First-principles data

compound & case & method & remark & net AIM charge on the molecule [e] & bond length r of the molecule [Å] & largest single-atom displacement of the glass network [Å] & strain energy of the glass network [eV] \\
\hline
amorphous Si52N56H16 (a model of Si-rich SiN:H at 13 at.% H concentration) & one HF molecule, at rest in the deepest energy well of a single cell, centered 2.32 Å from the closest atom of the undisturbed matrix, with a closest contact of 1.67 Å between H and N & r²SCAN+rVV10 & the glass is a bond-switching model; for the intact gas, which may also react with the glass & -0.10 & 0.983 & 0.11 & 0.08 \\